{"formula": "hexagonal GaBr3 (gallium bromide)", "sg": "P63/mmc, no. 194", "xc": "r2SCAN+D4", "density-of-states mass of the electrons [mₑ]": 2.99, "electrons' least distance to the next band, among the states near their edge [eV]": 0.00, "electron mass in the lightest direction [mₑ]": 0.43, "electron mass in the heaviest direction [mₑ]": 5.86, "electrons' distance to the next band at their edge [eV]": 0.06, "density-of-states mass of the holes [mₑ]": 4.96}
{"formula": "trigonal BaCd2P2", "sg": "P-3m1, no. 164", "xc": "r2SCAN meta-GGA", "density-of-states mass of the electrons [mₑ]": 0.37, "electron mass in the lightest direction [mₑ]": 0.13, "electron mass in the heaviest direction [mₑ]": 3.97, "electrons' distance to the next band at their edge [eV]": 1.08, "density-of-states mass of the holes [mₑ]": 0.84, "hole mass in the lightest direction [mₑ]": 0.36}
{"formula": "rhombohedral AlTe6I3", "sg": "R-3c, no. 167", "xc": "r2SCAN+D4", "density-of-states mass of the electrons [mₑ]": 1.22, "electrons' least distance to the next band, among the states near their edge [eV]": 0.12, "electron mass in the lightest direction [mₑ]": 0.38, "electron mass in the heaviest direction [mₑ]": 0.80, "electrons' distance to the next band at their edge [eV]": 0.24, "density-of-states mass of the holes [mₑ]": 2.02}
{"formula": "tetragonal NaBiS2 (sodium bismuth disulfide)", "sg": "P4/nmm, no. 129", "xc": "r2SCAN+rVV10", "density-of-states mass of the electrons [mₑ]": 0.77, "electron mass in the lightest direction [mₑ]": 0.13, "electron mass in the heaviest direction [mₑ]": 2.07, "electrons' distance to the next band at their edge [eV]": 0.18, "density-of-states mass of the holes [mₑ]": 1.24, "hole mass in the lightest direction [mₑ]": 0.26}
{"formula": "orthorhombic Li4FeSb2", "sg": "Pma2, no. 28", "xc": "r2SCAN meta-GGA", "density-of-states mass of the electrons [mₑ]": 3.04, "electron mass in the lightest direction [mₑ]": 1.58, "electron mass in the heaviest direction [mₑ]": 3.11, "electrons' distance to the next band at their edge [eV]": 0.15, "density-of-states mass of the holes [mₑ]": 0.95, "hole mass in the lightest direction [mₑ]": 0.36}
{"formula": "tetragonal Sr2AlSbO6", "sg": "I4/mmm, no. 139", "xc": "r2SCAN meta-GGA", "density-of-states mass of the electrons [mₑ]": 0.34, "electron mass in the lightest direction [mₑ]": 0.34, "electron mass in the heaviest direction [mₑ]": 0.35, "electrons' distance to the next band at their edge [eV]": 2.95, "density-of-states mass of the holes [mₑ]": 3.45, "hole mass in the lightest direction [mₑ]": 1.07}
{"formula": "trigonal Tl2WO4 (thallous tungstate)", "sg": "P-3m1, no. 164", "xc": "r2SCAN+rVV10", "density-of-states mass of the electrons [mₑ]": 3.90, "electron mass in the lightest direction [mₑ]": 0.99, "electron mass in the heaviest direction [mₑ]": 1.63, "electrons' distance to the next band at their edge [eV]": 0.47, "density-of-states mass of the holes [mₑ]": 6.17, "hole mass in the lightest direction [mₑ]": 1.38}
{"formula": "trigonal KLiHgS2", "sg": "P3m1, no. 156", "xc": "r2SCAN meta-GGA", "density-of-states mass of the electrons [mₑ]": 0.19, "electron mass in the lightest direction [mₑ]": 0.16, "electron mass in the heaviest direction [mₑ]": 0.31, "electrons' distance to the next band at their edge [eV]": 3.54, "density-of-states mass of the holes [mₑ]": 2.13, "hole mass in the lightest direction [mₑ]": 0.90}
{"formula": "monoclinic Zn2P2Se6 (zinc phosphorus triselenide)", "sg": "C2/m, no. 12", "xc": "r2SCAN+rVV10", "density-of-states mass of the electrons [mₑ]": 0.24, "electron mass in the lightest direction [mₑ]": 0.16, "electron mass in the heaviest direction [mₑ]": 0.60, "electrons' distance to the next band at their edge [eV]": 0.98, "density-of-states mass of the holes [mₑ]": 1.32, "hole mass in the lightest direction [mₑ]": 0.43}
{"formula": "monoclinic In2Te3Se2", "sg": "C2/m, no. 12", "xc": "r2SCAN+rVV10", "density-of-states mass of the electrons [mₑ]": 0.25, "electron mass in the lightest direction [mₑ]": 0.16, "electron mass in the heaviest direction [mₑ]": 0.36, "electrons' distance to the next band at their edge [eV]": 0.57, "density-of-states mass of the holes [mₑ]": 1.23, "hole mass in the lightest direction [mₑ]": 0.26}
{"formula": "rhombohedral LaCd2SbO6", "sg": "R3, no. 146", "xc": "r2SCAN meta-GGA", "density-of-states mass of the electrons [mₑ]": 0.30, "electron mass in the lightest direction [mₑ]": 0.30, "electron mass in the heaviest direction [mₑ]": 0.31, "electrons' distance to the next band at their edge [eV]": 2.75, "density-of-states mass of the holes [mₑ]": 7.74, "hole mass in the lightest direction [mₑ]": 2.43}
{"formula": "tetragonal RbMg4Sb3", "sg": "P4/mmm, no. 123", "xc": "r2SCAN+rVV10", "density-of-states mass of the electrons [mₑ]": 0.39, "electron mass in the lightest direction [mₑ]": 0.33, "electron mass in the heaviest direction [mₑ]": 0.59, "electrons' distance to the next band at their edge [eV]": 0.93, "density-of-states mass of the holes [mₑ]": 1.60, "hole mass in the lightest direction [mₑ]": 0.37}
{"formula": "epsilon-indium(II) selenide", "experiment": "InSe (phase not stated): electron mass = 0.143 m_e; InSe (γ, R3m): hole mass = 0.17 m_e (along c, photoluminescence)", "xc": "r2SCAN+rVV10", "density-of-states mass of the electrons [mₑ]": 0.12, "electron mass in the lightest direction [mₑ]": 0.09, "electron mass in the heaviest direction [mₑ]": 0.15, "electrons' distance to the next band at their edge [eV]": 1.19, "density-of-states mass of the holes [mₑ]": 0.67, "hole mass in the lightest direction [mₑ]": 0.11}
{"formula": "rhombohedral ordered Mg0.5Hg0.5O", "sg": "R-3m, no. 166", "xc": "r2SCAN meta-GGA", "density-of-states mass of the electrons [mₑ]": 1.90, "electron mass in the lightest direction [mₑ]": 0.37, "electron mass in the heaviest direction [mₑ]": 1.15, "electrons' distance to the next band at their edge [eV]": 3.14, "density-of-states mass of the holes [mₑ]": 4.50, "hole mass in the lightest direction [mₑ]": 1.42}
{"formula": "triclinic Cs2Hg3Ge2S8", "sg": "P-1, no. 2", "xc": "r2SCAN+rVV10", "density-of-states mass of the electrons [mₑ]": 0.37, "electron mass in the lightest direction [mₑ]": 0.24, "electron mass in the heaviest direction [mₑ]": 0.60, "electrons' distance to the next band at their edge [eV]": 0.51, "density-of-states mass of the holes [mₑ]": 2.37, "hole mass in the lightest direction [mₑ]": 0.78}
{"formula": "tetragonal BaPb4Se5", "sg": "I4/m, no. 87", "xc": "r2SCAN+rVV10", "density-of-states mass of the electrons [mₑ]": 0.95, "electron mass in the lightest direction [mₑ]": 0.16, "electron mass in the heaviest direction [mₑ]": 0.45, "electrons' distance to the next band at their edge [eV]": 0.72, "density-of-states mass of the holes [mₑ]": 1.97, "hole mass in the lightest direction [mₑ]": 0.29}
{"formula": "tetragonal LaFeN2", "sg": "I-42d, no. 122", "xc": "r2SCAN+rVV10", "density-of-states mass of the electrons [mₑ]": 5.08, "electron mass in the lightest direction [mₑ]": 1.69, "electron mass in the heaviest direction [mₑ]": 6.05, "electrons' distance to the next band at their edge [eV]": 0.59, "density-of-states mass of the holes [mₑ]": 2.02, "hole mass in the lightest direction [mₑ]": 1.32}
{"formula": "orthorhombic ordered CrSI0.5Br0.5", "sg": "Pmm2, no. 25", "xc": "r2SCAN+rVV10", "density-of-states mass of the electrons [mₑ]": 2.79, "electron mass in the lightest direction [mₑ]": 0.25, "electron mass in the heaviest direction [mₑ]": 32.93, "electrons' distance to the next band at their edge [eV]": 0.01, "density-of-states mass of the holes [mₑ]": 1.16, "hole mass in the lightest direction [mₑ]": 0.56}
{"formula": "orthorhombic ordered CrSeI0.5Br0.5", "sg": "Pmmm, no. 47", "xc": "r2SCAN+rVV10", "density-of-states mass of the electrons [mₑ]": 0.31, "electron mass in the lightest direction [mₑ]": 0.05, "electron mass in the heaviest direction [mₑ]": 3.05, "electrons' distance to the next band at their edge [eV]": 0.27, "density-of-states mass of the holes [mₑ]": 1.66, "hole mass in the lightest direction [mₑ]": 0.26}
{"formula": "orthorhombic LuInGa2O6", "sg": "Ibca, no. 73", "xc": "r2SCAN meta-GGA", "density-of-states mass of the electrons [mₑ]": 0.30, "electron mass in the lightest direction [mₑ]": 0.29, "electron mass in the heaviest direction [mₑ]": 0.31, "electrons' distance to the next band at their edge [eV]": 2.02, "density-of-states mass of the holes [mₑ]": 3.72, "hole mass in the lightest direction [mₑ]": 3.51}
{"formula": "monoclinic LuSc(BO3)2", "sg": "P2/c, no. 13", "xc": "r2SCAN meta-GGA", "density-of-states mass of the electrons [mₑ]": 2.25, "electron mass in the lightest direction [mₑ]": 1.74, "electron mass in the heaviest direction [mₑ]": 2.73, "electrons' distance to the next band at their edge [eV]": 0.16, "density-of-states mass of the holes [mₑ]": 3.13, "hole mass in the lightest direction [mₑ]": 1.26}
{"formula": "BaSiH2", "sg": "Pnma", "xc": "r2SCAN meta-GGA", "density-of-states mass of the electrons [mₑ]": 2.25, "electron mass in the lightest direction [mₑ]": 0.17, "electron mass in the heaviest direction [mₑ]": 4.63, "electrons' distance to the next band at their edge [eV]": 0.26, "density-of-states mass of the holes [mₑ]": 0.56, "hole mass in the lightest direction [mₑ]": 0.58}
{"formula": "monoclinic SrSiN2", "sg": "P21/c, no. 14", "xc": "r2SCAN meta-GGA", "density-of-states mass of the electrons [mₑ]": 0.46, "electron mass in the lightest direction [mₑ]": 0.34, "electron mass in the heaviest direction [mₑ]": 0.59, "electrons' distance to the next band at their edge [eV]": 0.69, "density-of-states mass of the holes [mₑ]": 1.68, "hole mass in the lightest direction [mₑ]": 0.81}
{"formula": "AgAuCl4", "sg": "C2/c", "xc": "r2SCAN meta-GGA", "density-of-states mass of the electrons [mₑ]": 1.54, "electron mass in the lightest direction [mₑ]": 0.69, "electron mass in the heaviest direction [mₑ]": 4.25, "electrons' distance to the next band at their edge [eV]": 0.47, "density-of-states mass of the holes [mₑ]": 1.82, "hole mass in the lightest direction [mₑ]": 1.20}
{"formula": "SrIn2Se2", "sg": "R-3m", "xc": "r2SCAN+rVV10", "density-of-states mass of the electrons [mₑ]": 3.03, "electron mass in the lightest direction [mₑ]": 0.42, "electron mass in the heaviest direction [mₑ]": 0.84, "electrons' distance to the next band at their edge [eV]": 0.70, "density-of-states mass of the holes [mₑ]": 0.46, "hole mass in the lightest direction [mₑ]": 0.25}
{"formula": "rhombohedral Ni2InSbO6", "sg": "R3, no. 146", "xc": "r2SCAN+U", "density-of-states mass of the electrons [mₑ]": 0.29, "electrons' least distance to the next band, among the states near their edge [eV]": 2.14, "electron mass in the lightest direction [mₑ]": 0.30, "electron mass in the heaviest direction [mₑ]": 0.31, "electrons' distance to the next band at their edge [eV]": 2.56, "density-of-states mass of the holes [mₑ]": 13.70}
{"formula": "TlLuS2", "sg": "R-3m", "xc": "r2SCAN meta-GGA", "density-of-states mass of the electrons [mₑ]": 1.76, "electron mass in the lightest direction [mₑ]": 0.65, "electron mass in the heaviest direction [mₑ]": 0.91, "electrons' distance to the next band at their edge [eV]": 0.63, "density-of-states mass of the holes [mₑ]": 0.44, "hole mass in the lightest direction [mₑ]": 0.19}
{"formula": "HfSnS3", "sg": "Cmc21", "xc": "r2SCAN+rVV10", "density-of-states mass of the electrons [mₑ]": 2.89, "electron mass in the lightest direction [mₑ]": 0.37, "electron mass in the heaviest direction [mₑ]": 5.02, "electrons' distance to the next band at their edge [eV]": 0.12, "density-of-states mass of the holes [mₑ]": 1.87, "hole mass in the lightest direction [mₑ]": 0.69}
{"formula": "rhombohedral SrGa2As2O7", "sg": "R32, no. 155", "xc": "r2SCAN meta-GGA", "density-of-states mass of the electrons [mₑ]": 5.17, "electron mass in the lightest direction [mₑ]": 1.15, "electrons' distance to the next band at their edge [eV]": 1.12, "density-of-states mass of the holes [mₑ]": 10.81, "hole mass in the lightest direction [mₑ]": 2.86, "hole mass in the heaviest direction [mₑ]": 6.43}
{"formula": "tetragonal ZnAu2SiSe4", "sg": "I-4, no. 82", "xc": "r2SCAN+rVV10", "density-of-states mass of the electrons [mₑ]": 0.06, "electron mass in the lightest direction [mₑ]": 0.06, "electron mass in the heaviest direction [mₑ]": 0.07, "electrons' distance to the next band at their edge [eV]": 2.02, "density-of-states mass of the holes [mₑ]": 1.37, "hole mass in the lightest direction [mₑ]": 0.52}
{"formula": "TiSn2O4", "sg": "P42/mbc", "xc": "r2SCAN+rVV10", "density-of-states mass of the electrons [mₑ]": 1.93, "electron mass in the lightest direction [mₑ]": 1.06, "electron mass in the heaviest direction [mₑ]": 3.73, "electrons' distance to the next band at their edge [eV]": 0.15, "density-of-states mass of the holes [mₑ]": 2.77, "hole mass in the lightest direction [mₑ]": 1.00}
{"formula": "triclinic ScCr3Se4S2", "sg": "P-1, no. 2", "xc": "r2SCAN meta-GGA", "density-of-states mass of the electrons [mₑ]": 0.30, "electron mass in the lightest direction [mₑ]": 0.23, "electron mass in the heaviest direction [mₑ]": 2.35, "electrons' distance to the next band at their edge [eV]": 0.24, "density-of-states mass of the holes [mₑ]": 0.71, "hole mass in the lightest direction [mₑ]": 0.32}